| formula | space group | case | functional | result |
|---|---|---|---|---|
| 1T-HfSe2 | P-3m1 | (0001) surface | r2SCAN+D4 | surface energy per unit area 0.1 J m-2 |
| LaGaGe2O7 | P21/c | - | HSE06 hybrid DFT | calculated E_g 5.0 eV |
| Ca3Bi2Te6 | R-3m | - | r2SCAN+rVV10 | compression modulus 34 GPa |
| Sr3Ge2O7 | I4/mmm | - | r2SCAN+rVV10 | hole polaron level above the VBM 1.42 eV; self-trapping energy of the hole polaron 0.46 eV |
| HfTaSe4 | C2/m | - | rev-vdW-DF2 | elongation of the Wulff polyhedron 1.17; flatness of the Wulff polyhedron 2.69; surface area fraction of the dominant form on the equilibrium crystal shape 54 %; mean surface energy of the equilibrium morphology 0.36 J m-2; energy of formation of a 5 nm nanocrystal -0.961 eV per atom; sphericity of the Wulff shape 0.76 |
| NaLi3GeO4 | I4/m | (110)-oriented surface | r2SCAN meta-GGA | surface energy per unit area 0.7 J m-2 |
| RbFeF4 | P4/mmm | (001) surface | the study of adsorption in HSE06+D4 (starting from r2SCAN's structures) | HSE06-D4 adsorption energy of CO -0.20 eV |
| Be2SnSiP4 | I-4 | (121) surface | r2SCAN meta-GGA | surface energy per unit area 1.1 J m-2 |